DFT results

HfF4(-111), top Hf atom (originally bonded to 6 F) carrying 2 Cl (the surface has 2 F fewer), 1.78 nm² cell by r2SCAN+rVV10 -> Bader charge of the Hf atom 2.72 e, total Bader charge of the ligands -1.19 e, outward displacement of the Hf atom 0.00 Å, length of the Hf atom's shortest bond to the surface 2.06 Å, number of the Hf atom's remaining bonds to the surface 4
chlorinated monoclinic HfO2(-111) surface at a Cl coverage of 9.2 nm⁻², top Hf atom (originally bonded to 4 O and 3 Cl) carrying 1 CH3COO (the surface has 1 Cl fewer), surface unit cell of 1.31 nm² by r2SCAN+rVV10 (remark: includes the strain of a crowded layer) -> Bader charge of the Hf atom 2.56 e, total Bader charge of the ligands -0.69 e, outward displacement of the Hf atom 2.67 Å, length of the Hf atom's shortest bond to the surface 2.07 Å, number of the Hf atom's remaining bonds to the surface 2
fluorinated monoclinic HfO2(-111), with 18.3 F per nm², top Hf atom (originally bonded to 6 F; already out on the surface, 6.3 Å from its lattice site) carrying 1 CH3COO (the surface has 1 F fewer), in a rebuilt form of the surface, 1.31 nm² cell by r2SCAN+rVV10 (remark: the surface has many rebuilt forms, and lower ones may exist; the surface is metastable, as it has a lower form) -> Bader charge of the Hf atom 2.86 e, total Bader charge of the ligands -0.64 e, outward displacement of the Hf atom -0.36 Å, length of the Hf atom's shortest bond to the surface 2.11 Å, number of the Hf atom's remaining bonds to the surface 3